Simulation summary

SrBeSbH in P3m1, -3% uniaxial strain along [0001] by PBEsol -> lowest optical phonon frequency at Γ (imaginary shown as negative) 132.4 cm-1
Cu2 Mg1 Sc1 in Fm3̄m, +2% biaxial strain in the (111) plane by PBEsol -> lowest optical phonon frequency at Γ (imaginary shown as negative) 84.12 cm-1
Ca2 Cl1 In1 O3 in P4/nmm by vdW-DF-C09 -> me* 0.39 mₑ
Ga1 Sn1 Ti4 in P6̄m2, -4.5% biaxial strain in the (11-20) plane, other dimensions held by PET-OMAD-S (machine-learned potential) -> lowest optical phonon frequency at Γ (imaginary shown as negative) 88.92 cm-1
TlSnCl3 in R-3 by LDA -> lowest optical phonon frequency at Γ (imaginary shown as negative) 37.37 cm-1
Ca1 Cd3 Mg2 in P4/mmm by LDA -> density of states within about 0.2 eV of the Fermi energy 0.365 states/eV per atom
Ta1 Ti3 in Cmcm by HSE06 -> E_form 0.06 eV/atom
Al2 As1 Ga2 N3 in P3m1, at 5 GPa by HSE06 -> average volume per atom 12.8 Å³ per atom
gamma-TeO₂, +1.5% shear strain between [010] and [001] by N12 -> static k value 15.0 [measured: unstrained TeO2 (P41212): static permittivity 23.4 (single crystal, 298 K)]
Be1 Cd1 S4 Zn2 in I4̄2m by r2SCAN -> lowest optical phonon frequency at Γ (imaginary shown as negative) 81.83 cm-1
Y2ZnIn in Fm-3m, +1% biaxial strain in the (110) plane by TASK -> theoretical VBM–CBM gap 0.00 eV
CaRh2C2 in Fddd by LDA -> density of states within about 0.2 eV of the Fermi energy 0.456 states/eV per atom
Co1 Ni3 Pd1 Pt1 in R3m by r2SCAN -> average volume per atom 12.2 Å³ per atom
ordered AlP₀.₂₅As₀.₇₅ in Pmm2, on the lattice of Ga4PAs3 by PBEsol -> theoretical VBM–CBM gap 1.18 eV
Nb2Mn3Ge in R-3m by PBEsol -> density of states within about 0.2 eV of the Fermi energy 1.016 states/eV per atom, spin polarization ratio near the Fermi energy 55.68 %, G_VRH 100.7 GPa, E_Hill 263.8 GPa, c11 361.7 GPa, c12 181.5 GPa
Pb2AlTaO6 in Fm-3m by DD-RSH-CAM -> theoretical VBM–CBM gap 4.16 eV
Hf2 Ir3 Mg1 in P4/mmm, on the lattice of MgNb2Ir3 by r2SCAN+D3(BJ)-ATM -> density of states within about 0.2 eV of the Fermi energy 0.441 states/eV per atom
Ba2 S2 Se1 in Cmc2₁ by PBEsol -> incompressibility 41 GPa
Al1 N1 in R3m, +1.6% uniaxial strain along [0001], other dimensions held by rSCAN -> strain energy Es 3.625 meV per atom, uniaxial normal stress (compression negative) 7.062 GPa
MgSnN2 in Cm by PBEsol (remark: doubtful) -> harmonic average of the effective mass of holes over crystal directions 1.372 mₑ
Al4P3As in P-4m2 by GFN1-xTB (tight binding) -> incompressibility 69 GPa
Cu2 Si1 Y1 in P6₃/mmc by PBEsol -> density of states within about 0.2 eV of the Fermi energy 0.514 states/eV per atom, G_VRH 57.23 GPa, E_Hill 146.1 GPa, c11 219.8 GPa, c12 93.10 GPa, c13 71.88 GPa
chalcopyrite CdSnAs₂, -0.8% biaxial strain in the (110) plane by HSE06 -> average volume per atom 28.0 Å³ per atom
Al2 Cs2 P2 S1 in C2/m, -1% biaxial strain in the (001) plane by HSE12s+SOC -> lowest optical phonon frequency at Γ (imaginary shown as negative) 50.01 cm-1
Ra1 Se2 in C2/c by r2SCAN -> average volume per atom 36.4 Å³ per atom
B2 C2 La1 in P4/mbm by optB88-vdW -> density of states within about 0.2 eV of the Fermi energy 0.204 states/eV per atom
TiCoAgCu in P4mm, at 2 GPa by HSE06 -> theoretical VBM–CBM gap 0.00 eV
As1 Au1 Cs1 Rb1 in Ama2 by PET-MAD-S 1.6 (machine-learned potential) -> G_VRH 6.38 GPa, E_Hill 17.05 GPa, maximum zone-centre vibrational frequency of the computational cell 199.4 cm-1, νH 0.336, vL (polycrystal) 2.113 km/s, transverse wave speed cT in a polycrystalline solid 1.051 km/s
Mg1 S2 Te1 Zn2 in P3m1, on the lattice of CdZn2S2Te by HSE06 -> theoretical smallest valence-to-conduction band gap at the same k-point 1.418 eV
Au3 Mg1 Zr2 in P4/mmm by r2SCAN-L -> average volume per atom 19.1 Å³ per atom
Ag1 Hf1 Pd1 Rh1 in Pmmm by PBEsol (remark: without LO-TO splitting) -> highest-frequency Γ mode without LO–TO splitting 216 cm-1
Na2LiSbS4 in P-42m by optB86b-vdW -> E_form -0.81 eV/atom